the Boltzmann equation for a metal (r2SCAN, scaled by Ziman's formula, with PBEsol's spin-orbit correction) run on rhombohedral HfNbC2 (space group R-3m, no. 166) finished: Ziman resistivity ρ_e-ph at T = 77 K (r²SCAN plus SOC correction, if any) = 2.25 micro-ohm cm
the Boltzmann equation for a metal (r2SCAN, scaled by Ziman's formula, with PBEsol's spin-orbit correction) run on Zr6PtBi2 (space group P-62m) finished: Ziman resistivity ρ_e-ph at T = 77 K (r²SCAN plus SOC correction, if any) = 9.49 micro-ohm cm
the Boltzmann equation for a metal (r2SCAN, scaled by Ziman's formula, with PBEsol's spin-orbit correction) run on rhombohedral ScTiNi2Sn2 (space group R3m, no. 160) finished: Ziman resistivity ρ_e-ph at T = 77 K (r²SCAN plus SOC correction, if any) = 6.69 micro-ohm cm
the Boltzmann equation for a metal (r2SCAN, scaled by Ziman's formula, with PBEsol's spin-orbit correction) run on orthorhombic Ta3VRu2 (space group Cmmm, no. 65) finished: Ziman resistivity ρ_e-ph at T = 77 K (r²SCAN plus SOC correction, if any) = 5.00 micro-ohm cm
the Boltzmann equation for a metal (r2SCAN, scaled by Ziman's formula, with PBEsol's spin-orbit correction) run on rhombohedral PtTe (space group R-3m, no. 166) finished: Ziman resistivity ρ_e-ph at T = 77 K (r²SCAN plus SOC correction, if any) = 3.16 micro-ohm cm
the Boltzmann equation for a metal (r2SCAN, scaled by Ziman's formula, with PBEsol's spin-orbit correction) run on NiAs-type scandium monotelluride (space group P63/mmc, no. 194), spin-orbit: if heavy finished: Ziman resistivity ρ_e-ph at T = 77 K (r²SCAN plus SOC correction, if any) = 7.19 micro-ohm cm
the Boltzmann equation for a metal (r2SCAN, scaled by Ziman's formula, with PBEsol's spin-orbit correction) run on orthorhombic Mg5Tl3 (space group Cmmm, no. 65) finished: Ziman resistivity ρ_e-ph at T = 77 K (r²SCAN plus SOC correction, if any) = 3.45 micro-ohm cm
the Boltzmann equation for a metal (r2SCAN, scaled by Ziman's formula, with PBEsol's spin-orbit correction) run on tetragonal zirconium silicon telluride (space group P4/nmm, no. 129) finished: Ziman resistivity ρ_e-ph at T = 77 K (r²SCAN plus SOC correction, if any) = 2.63 micro-ohm cm
the Boltzmann equation for a metal (r2SCAN, scaled by Ziman's formula, with PBEsol's spin-orbit correction) run on tetragonal HfNi2Al5 (space group I4/mmm, no. 139) finished: Ziman resistivity ρ_e-ph at T = 77 K (r²SCAN plus SOC correction, if any) = 1.57 micro-ohm cm
the Boltzmann equation for a metal (r2SCAN, scaled by Ziman's formula, with PBEsol's spin-orbit correction) run on HfVIr (space group Cmcm), spin-orbit: if heavy finished: Ziman resistivity ρ_e-ph at T = 77 K (r²SCAN plus SOC correction, if any) = 15.33 micro-ohm cm
the Boltzmann equation for a metal (r2SCAN, scaled by Ziman's formula, with PBEsol's spin-orbit correction) run on orthorhombic Hf4C3O (space group Cmmm, no. 65) finished: Ziman resistivity ρ_e-ph at T = 77 K (r²SCAN plus SOC correction, if any) = 1.53 micro-ohm cm
the Boltzmann equation for a metal (r2SCAN, scaled by Ziman's formula, with PBEsol's spin-orbit correction) run on monoclinic Sc5Te8 (space group C2/m, no. 12) finished: Ziman resistivity ρ_e-ph at T = 77 K (r²SCAN plus SOC correction, if any) = 11.29 micro-ohm cm
the Boltzmann equation for a metal (r2SCAN, scaled by Ziman's formula, with PBEsol's spin-orbit correction) run on hexagonal YPtIn (space group P-62m, no. 189) finished: Ziman resistivity ρ_e-ph at T = 77 K (r²SCAN plus SOC correction, if any) = 9.71 micro-ohm cm
the Boltzmann equation for a metal (r2SCAN, scaled by Ziman's formula, with PBEsol's spin-orbit correction) run on hexagonal CaHf3N4 (space group P63/mmc, no. 194) finished: Ziman resistivity ρ_e-ph at T = 77 K (r²SCAN plus SOC correction, if any) = 4.65 micro-ohm cm
the Boltzmann equation for a metal (r2SCAN, scaled by Ziman's formula, with PBEsol's spin-orbit correction) run on tetragonal Ni5Zn2Sn (space group I4/mmm, no. 139) finished: Ziman resistivity ρ_e-ph at T = 77 K (r²SCAN plus SOC correction, if any) = 1.52 micro-ohm cm
the Boltzmann equation for a metal (r2SCAN, scaled by Ziman's formula, with PBEsol's spin-orbit correction) run on orthorhombic Th3Pt (space group Cmcm, no. 63) finished: Ziman resistivity ρ_e-ph at T = 77 K (r²SCAN plus SOC correction, if any) = 12.61 micro-ohm cm
the Boltzmann equation for a metal (r2SCAN, scaled by Ziman's formula, with PBEsol's spin-orbit correction) run on monoclinic Th5As4Te (space group C2/m, no. 12) finished: Ziman resistivity ρ_e-ph at T = 77 K (r²SCAN plus SOC correction, if any) = 6.80 micro-ohm cm
the Boltzmann equation for a metal (r2SCAN, scaled by Ziman's formula, with PBEsol's spin-orbit correction) run on Ti3W2MoB4 (space group Amm2) finished: Ziman resistivity ρ_e-ph at T = 77 K (r²SCAN plus SOC correction, if any) = 1.04 micro-ohm cm
the Boltzmann equation for a metal (r2SCAN, scaled by Ziman's formula, with PBEsol's spin-orbit correction) run on tetragonal Sc3MgIr2 (space group P4/mmm, no. 123) finished: Ziman resistivity ρ_e-ph at T = 77 K (r²SCAN plus SOC correction, if any) = 2.67 micro-ohm cm
the Boltzmann equation for a metal (r2SCAN, scaled by Ziman's formula, with PBEsol's spin-orbit correction) run on ReSi (space group P213) finished: Ziman resistivity ρ_e-ph at T = 77 K (r²SCAN plus SOC correction, if any) = 16.49 micro-ohm cm
the Boltzmann equation for a metal (r2SCAN, scaled by Ziman's formula, with PBEsol's spin-orbit correction) run on hexagonal Sc6OsSb2 (space group P-62m, no. 189) finished: Ziman resistivity ρ_e-ph at T = 77 K (r²SCAN plus SOC correction, if any) = 50.65 micro-ohm cm
the Boltzmann equation for a metal (r2SCAN, scaled by Ziman's formula, with PBEsol's spin-orbit correction) run on ZrTaSi (space group Pnma) finished: Ziman resistivity ρ_e-ph at T = 77 K (r²SCAN plus SOC correction, if any) = 4.23 micro-ohm cm
the Boltzmann equation for a metal (r2SCAN, scaled by Ziman's formula, with PBEsol's spin-orbit correction) run on monoclinic Ba2Rh2Sn (space group C2/c, no. 15) finished: Ziman resistivity ρ_e-ph at T = 77 K (r²SCAN plus SOC correction, if any) = 26.92 micro-ohm cm
the Boltzmann equation for a metal (r2SCAN, scaled by Ziman's formula, with PBEsol's spin-orbit correction) run on hexagonal Zr5CuPb3 (space group P63/mcm, no. 193) finished: Ziman resistivity ρ_e-ph at T = 77 K (r²SCAN plus SOC correction, if any) = 18.16 micro-ohm cm